First-principles data

hydroxylated m-HfO2(001) (7.6 μ-OH per nm²), band of the bend of OH bonded to two Hf (the 2nd highest in wavenumber of 3 such; one mode per cell) at the reacting site before the step O-H* + O-HfCl3* → (O)2HfCl2* + HCl (earlier: HfCl4 binds at O-H and loses Cl as HCl; one surface proton had also moved), supercell cross-section 1.1 nm² / rev-vdW-DF2 (remark: such values missed their lab check in r2SCAN+rVV10) / vibrational frequency in the harmonic approximation 1035 cm^-1
amorphous ternary oxide containing gallium and zinc in a mole ratio of 2 to 1, Ga atom (bonded to 4 O at 1.81 to 1.87 Å) (the 3rd highest in coupling of 4 such), quenched structure 6, no defects / r²SCAN with semicore states (remark: such values missed their lab check; a learned potential made the glass) / ⁷¹Ga quadrupole coupling constant (C_Q) -14.5 MHz
p(2×2)-reconstructed Si(100) (initially bare, buckled dimers) after an uptake of 10.2 Cl atoms nm⁻², one impact of a neutral 25 eV Ar atom, impacting along the normal, with in-plane distances of 1.95 Å from Cl (1.1 Å below the surface top) and 1.75 Å from Si (4.3 Å below the surface top), at 0 K / PBEsol on r²SCAN geometries (remark: not checked against measurements; a longer run might end differently; one trajectory, not a mean) / energy of the relaxed post-impact slab and all outgoing species at rest, relative to the initial slab plus the isolated projectile 0.78 eV
A-La2O3, O-site N, net spin moment: 0 μB for charge +5, 1 μB for charge +4 / HISS (remark: an unsure charge correction; such values missed their lab check) / Franck–Condon relaxation energy in charge state +5 after a vertical transition from charge state +4 1.58 eV / electron–phonon coupling strength (Huang–Rhys factor) in charge state +5, from the geometry of charge state +4 49 / effective phonon energy ħΩ in charge state +5, along the +5/+4 configuration coordinate 29 meV / Franck–Condon relaxation energy in charge state +4 after a vertical transition from charge state +5 1.61 eV / electron–phonon coupling strength (Huang–Rhys factor) in charge state +4, from the geometry of charge state +5 51 / effective phonon energy ħΩ in charge state +4, along the +5/+4 configuration coordinate 28 meV